{"compound": "adlayer of RuCp on Al-terminated RuAl(100)", "system": "periodic surface cell of 1.07 square nanometres", "method": "optB88-vdW//rev-vdW-DF2", "remark": "not checked against measurements; at best metastable in rev-vdW-DF2; a forced packing, past saturation", "mean formation energy per adsorbate (4.7 per nm², against Ru(s), CH4(g) and H2(g)) [eV]": 5.74}
{"compound": "a layer of atomic N on the Al-terminated θ-CuAl2(001) surface", "system": "5.5 N atoms/nm²", "method": "rev-vdW-DF2", "remark": "this method missed its lab check on pure metals", "mean adsorption energy per N atom (N taken from gaseous NH3 minus 3/2 H2, negative if exothermic) [eV]": -0.74}
{"compound": "Nd-doped, O-deficient tetragonal HfO2 (P42/nmc) with Nd on 18.8% of cation sites and compensating vacancies on 4.69% of O sites", "system": "fully relaxed, single Hf26Nd6O61 SQS", "method": "r²SCAN", "remark": "not checked against measurements; the tetragonal cell is distorted, and is tetragonal only on average; nearer to cubic than to tetragonal; 4f levels left out", "calculated band gap (counting any defect levels) [eV]": 4.5}
{"compound": "the gas-phase ion-pair formation e⁻ + TiCp(OH)3 → TiCp(OH)2⁺ + OH⁻ + e⁻", "method": "ωB97M-V//ωB97X-D3(BJ)", "remark": "not checked against measurements", "thermochemical threshold energy at 0 K [eV]": 8.99}
{"compound": "bare Pt(111) slab", "system": "one impact of a neutral 4 eV Xe atom, projectile launched 45° from the normal, aimed to miss one top-layer platinum atom by 1.53 Å and another by 1.54 Å, 0 K substrate, depths taken from the highest host atom, negative above it", "method": "r2SCAN molecular dynamics", "remark": "one trajectory, not a mean", "depth of the projectile (at 1.3 fs) [Å]": -4.39, "depth of the projectile (at 27.2 fs) [Å]": -3.93, "depth of the projectile (at 53.7 fs) [Å]": -3.47, "depth of the projectile (at 80.2 fs) [Å]": -3.00, "depth of the projectile (at 107.2 fs) [Å]": -2.55, "depth of the projectile (at 136.3 fs) [Å]": -2.16}
{"compound": "Ta", "space_group": "Im-3m", "system": "freestanding 1.4-nm-thick (110)-oriented thin film, 6-layer slab at 300 K, current in the [1-1-1] direction", "method": "PBEsol + non-self-consistent spin-orbit coupling on rescaled r2SCAN geometries", "remark": "not checked against measurements", "ballistic conductance per width [G₀/nm]": 23.8, "ballistic conductance per cross-sectional area [×10¹⁵ S/m²]": 1.32, "ratio to the bulk's ballistic conductance per area": 0.729, "ratio to the bulk's conductivity (at the same constant relaxation time)": 0.556}
{"compound": "gas-phase ion-pair formation e⁻ + Fe(CO)3(NMe3) → Fe(CO)2(NMe3)⁻ + CO⁺ + e⁻", "method": "B2GP-PLYP-D3(BJ)//ωB97X-D3(BJ)", "remark": "not checked against measurements; spin-contaminated; a ground state's spin is unsure", "thermochemical threshold energy at 0 K [eV]": 16.21}
{"compound": "the aqueous cleavage of the Si-N bond of Si(OH)3-NH2 (a cluster model of silicon nitride) by F⁻", "system": "no further explicit waters, etchant at 1 mol/L, associative path", "method": "LC-ωPBE-D3(BJ)/SMD//B3LYP-D4", "remark": "this method missed its lab check; with so few waters the separated reactants lie too high, so the etchant seems too reactive; ωB97M-V's Si-N barriers are far below those from measured etch rates", "Gibbs energy barrier at 25 °C (largest rise from the reactants or any minimum reached first) [kJ/mol]": 58.3, "log10 of the Eyring rate per bond in s⁻¹ (25 °C, 1 mol/L of etchant)": 2.6}
{"compound": "TaN", "space_group": "P-62m", "system": "Cl in an interstitial position, minimum-energy configuration, Cl_N plus kicked-out N, Cl coordination 5 Ta + 3 N, off-lattice host N, μ_Cl from HCl (reactant) and H2 (product)", "method": "r²SCAN", "remark": "not checked against measurements; the small cell strains the interstitial, raising its energy", "solution energy (without zero-point energy) [eV]": 7.61, "solution energy (with zero-point energy) [eV]": 7.64}
{"compound": "dissociation of gas-phase AlH⁺ into Al⁺ and H", "method": "ωB97M-V//ωB97X-D3(BJ)", "remark": "not checked against measurements", "dissociation energy at 0 K [eV]": 0.57}
{"compound": "6-atom Pt cluster on the bare TaC(100) surface", "system": "most stable structure located, not reacted with the substrate", "method": "r2SCAN+rVV10", "remark": "this method missed its lab check", "binding energy per atom against isolated adatoms (positive if bound) [eV]": 0.59, "energy per atom relative to the bulk metal [eV]": 0.45, "binding energy per atom against free atoms (positive if bound) [eV]": 5.66, "energy to split into adsorbed clusters of 4 and 2 atoms [eV]": 0.82, "energy to split into adsorbed clusters of 3 and 3 atoms [eV]": 0.76}
{"compound": "β-MoGe2", "space_group": "I4/mmm", "system": "structure optimized with r2SCAN", "method": "r2SCAN + Boltzmann transport with a constant mean free path", "remark": "not checked against measurements", "transverse orbital magnetoresistance Δρ/ρ (averaged over three axes, with field times mean free path at 100 T nm) [%]": 0.90, "transverse orbital magnetoresistance Δρ/ρ (averaged over three axes, with field times mean free path at 1000 T nm) [%]": 39, "longitudinal orbital magnetoresistance Δρ/ρ (averaged over three axes, with field times mean free path at 100 T nm) [%]": 0.10, "longitudinal orbital magnetoresistance Δρ/ρ (averaged over three axes, with field times mean free path at 1000 T nm) [%]": 1.1}
{"compound": "Ti-doped antipolar orthorhombic Pbca ZrO2 with 6.25% of the cation sites occupied by Ti", "system": "Zr30Ti2O64 SQS supercell, one configuration, matched to the polar phase's (001) plane at +3% biaxial strain, own lowest-energy orientation", "method": "PBEsol", "remark": "not checked against measurements", "shortest edge of the pseudocubic cell [Å]": 4.876, "middle edge of the pseudocubic cell [Å]": 5.181, "longest edge of the pseudocubic cell [Å]": 5.406}
{"compound": "near-interface Si dangling bond with three Si back-bonds at HfSiO4/Si(001)", "system": "0.6 Å into the Si from interface 1, the upper (001) face of Si against HfSiO4, total charge 0, reaction: Si• + H2O → Si-OH + H", "method": "HSE06 + transition-state theory with a kT/h prefactor", "remark": "one path at one site in one model; the released atom ends up bonded, not free; an end point may not be fully relaxed; more than one step, with one saddle converged; the path dips below its end; the products have a lower arrangement; not checked against measurements", "log10 of the zero-point-corrected reverse rate per second (at 125 °C)": 6.5, "log10 of the zero-point-corrected reverse rate per second (at 400 °C)": 9.3}
{"compound": "Si vacancy on Si-terminated fluorite CoSi2(311)", "system": "bulk-truncated surface, most stable termination", "method": "r²SCAN", "remark": "this method missed its lab check on pure metals' adatoms; this ideal face wouldn't be stable in equilibrium", "migration barrier (along [0-11]) [eV]": 0.44, "activation energy of diffusion, formation plus migration (along [0-11], stoichiometric crystal at 300 °C) [eV]": 0.86}
{"compound": "gaseous Si(O)HMe⁺", "system": "doublet, cation of: hydrido(methyl)oxosilicon", "method": "ωB97X-D3(BJ)", "remark": "the ion is at best metastable", "Hirshfeld charge on the Si atom [e]": 0.82, "Hirshfeld charge on the O atom [e]": -0.06, "Hirshfeld charge on the lone H on the central Si [e]": 0.04, "Hirshfeld charge on the methyl ligand [e]": 0.19, "Hirshfeld spin population on the Si atom": 0.05, "Hirshfeld spin population on the O atom": 0.88}
{"compound": "NH3* on O-precovered Rh(111), 9.9 O nm⁻²", "system": "periodic surface cell of 1.01 square nanometres", "method": "optB88-vdW//rev-vdW-DF2", "remark": "the same calculation in rev-vdW-DF2 missed its lab check on clean surfaces; the layer rearranges into a higher form than its reference, and a lower one may exist; the search may have missed a lower arrangement of the layer", "adsorption energy (negative if bound) [eV]": -1.21, "change in adsorption energy from the clean surface (positive if weaker) [eV]": -0.08}
{"compound": "(101)-oriented α-cristobalite SiO2 with a single-silanol surface concentration of 4.9 × 10¹⁴ cm⁻²", "system": "N atom (in C6H19HfInN3O2; bonded to 2 C and Hf; one of 2 alike) of the adsorbed product of the step In-O-H* + Hf(NMe2)4 → In-O-Hf(NMe2)3* + HNMe2 (earlier: InMe3 binds at O-H and loses Me as CH4, then H2O replaces the grafted group's Me with OH, releasing CH4 (twice)), adsorbed at an areal density of 0.61/nm²", "method": "HSE06 ΔSCF on r2SCAN+rVV10 geometries", "remark": "its lab check passed, but had no case like this; the product may have lower forms", "core-level N 1s binding energy (from the vacuum level of the adsorbate-free surface, calibrated to one measured line) [eV]": 403.74}
{"compound": "the reaction SiCl2I* → SiCl2* + I* on Ru/Si-terminated CsCl-type RuSi(110)", "method": "harmonic transition-state theory on RPBE//rev-vdW-DF2", "remark": "the saddle has no imaginary mode on a rigid slab", "log10 of the forward rate constant in s⁻¹ (200 °C)": 9.0, "log10 of the forward rate constant in s⁻¹ (300 °C)": 9.7, "log10 of the forward rate constant in s⁻¹ (400 °C)": 10.2, "log10 of the backward rate constant in s⁻¹ (300 °C, per site at unit coverages)": 8.0}
{"compound": "Si(100)-2×1 with the dangling bond of every dimer atom saturated by one F", "system": "etch step (*Si)2SnF2 + HF(g) → (*Si)SnF3 + *SiH (HF breaking the Sn-Si back bond; once the site has reacted with 1 F2; Sn in place of the reacting Si atom), lateral cell size: 1.18 nm²", "method": "r2SCAN+rVV10", "length of the new Sn-F bond in the product [Å]": 1.90, "length of the new Si-H bond in the product [Å]": 1.49}
{"compound": "one F atom filling a single Ni vacancy 4.2 Å beneath the Al/Ni-terminated (110) facet of NiAl", "method": "rev-vdW-DF2", "remark": "this method missed its lab check on pure metals", "substitution energy (F taken from gaseous HF minus ½ H2, Ni returned to ferromagnetic solid Ni) [eV]": 1.62}
{"compound": "SOCl2 adsorbed on bare Cu(111)", "system": "coverage 1.14 per nm², reacted: split into SO (on Cu) and 2 × Cl (on Cu), 2 S-Cl bonds opened", "method": "rev-vdW-DF2", "remark": "the same calculation in r2SCAN+rVV10 missed its lab check", "reactive adsorption energy from the gas (negative if exothermic) [eV]": -3.62}
{"compound": "aqueous reaction with reactants Si(CH3)(OSiH3)3 and HF and products CH4 and SiF(OSiH3)3", "system": "undissociated species, c = 1 mol/L, pure H2O as implicit solvent only", "method": "ωB97M-V/SMD//B3LYP-D4", "remark": "checked against only a few measurements; the continuum hydrates HF too weakly", "Gibbs energy of reaction at 25 °C [kJ/mol]": -127.2, "electronic energy of reaction [kJ/mol]": -124.4}
{"compound": "the reaction CH3NC(CH2)NCH2* → CH3NCCH2* + CH2N* on Si-terminated MnP-type RhSi(011) (axes b < a < c)", "method": "RPBE//rev-vdW-DF2", "activation barrier from the adsorbed reactant [eV]": 0.62}